According to HISS, O vacancy with added N near the amorphous Al2O3/amorphous InGa3Zn2O8 interface (depth in a-InGa3Zn2O8 = 1.1 Å, relative to interface 1) (remark: one site in one model; includes a wider rearrangement of the stack; the same calculation in HSE06 missed its lab check) has a transition level above valence band of amorphous InGa3Zn2O8 (+2/-1) of 2.75 eV.